According to BEEF-vdW, PtAl4 (R-3m) has a mean density of states in a window of roughly ±0.2 eV centred on E_F of 0.386 states/eV per atom, a Drude plasma energy ħω_p averaged over directions of 7.537 eV, an in-plane Drude plasma frequency of 7.616 eV, a Drude plasma frequency for light polarized along c of 7.378 eV, a product of resistivity and electron mean free path, averaged over directions of 8.905 10⁻¹⁶ Ω m² and an in-plane ρλ product of 9.022 10⁻¹⁶ Ω m².

At the PET-MAD-S 1.6+D3(BJ) (machine-learned potential) level, W3MoS3Se5 (P3m1) (at 1.5 GPa) (remark: without LO-TO splitting) shows a highest-frequency Γ mode without LO–TO splitting of 418 cm⁻¹.

According to DFT-PBEsol, Ni6In5Sn (R32) (+1.5% shear strain between [0001] and [1-100]) (remark: without LO-TO splitting) has a highest-frequency Γ mode without LO–TO splitting of 234 cm⁻¹.

According to AK13, HgZnSeTe (Cc) has a calculated band gap of 1.01 eV.

According to DFT-PBEsol, K6AgAuO2 (P-6m2) has a calculated band gap of 0.85 eV.

According to PBEsol+D3(BJ), HgGaAlSeTe3 (P1) has a calculated band gap of 1.06 eV.

At the SevenNet-l3i5 (machine-learned potential) level, Y3Mg2Al (P4/mmm) shows a lowest ω_opt(Γ) (< 0 if imaginary) of 71.69 cm⁻¹.

According to rVV10, MgSnGe2O4 (I4mm) has a calculated band gap of 1.63 eV.

According to DFT (LDA), BeCu2SiS4 (I-42m) (biaxial ε_∥ = +3%, (100) plane) has a calculated smallest valence-to-conduction band gap at the same k-point of 1.318 eV.

According to DFT-r2SCAN, ScTaB2 (Amm2) has a λ_ep of 0.385 and an electron mean free path at 300 K of 6.109 nm.

According to DFT-HSE06, Rb4SSe (R-3m) has a calculated smallest valence-to-conduction band gap at the same k-point of 2.922 eV.

At the DFT-PBEsol level, MgLa (P4/nmm) shows a calculated band gap of 0.00 eV. In the lab, MgLa (Pm-3m) shows a band gap of 0 eV (a metal, no gap).